melt-quenched amorphous InGaZnO<sub>4</sub> (quench rate 3 K/ps), In atom (neighbours O at 2.06, 2.15, 2.23, 2.25, 2.27 and 2.33 Å; nearest metal Ga at 2.96 Å; 2.87 Å from the defect) at interstitial H (charge 0; as H on metal; nearest metals Zn at 1.7 Å, Ga at 2.2 Å, Ga at 2.7 Å, In at 2.9 Å and Zn at 3.2 Å) by DFT (r2SCAN) (remark: a learned potential made the glass; this method's Ga and In couplings were 30 to 70% too small in two measured radicals; the isotropic part lacks core polarization; this form is never the stable one in HSE06) → isotropic hyperfine parameter a for In-115 -40.8 MHz, smallest-magnitude eigenvalue of the In-115 hyperfine matrix -39.6 MHz, ¹¹⁵In hyperfine coupling tensor principal component (intermediate in magnitude) -40.5 MHz, largest-magnitude principal value of the ¹¹⁵In hyperfine tensor -42.3 MHz